DFT results

formula, space group, functional, remark, "energy of mixing ΔE_mix (reference states: SnGe3Se2Te2 and SnGe3S2Te2, both in space group R3m) [meV atom⁻¹]"
Sn2Ge6Se3STe4, Pm, HSE06, doubtful: it includes the strain energy of another functional's geometry, 0.259
Sn2Ge6SeS3Te4, Pm, r²SCAN, doubtful: it includes the strain energy of another functional's geometry, 14.38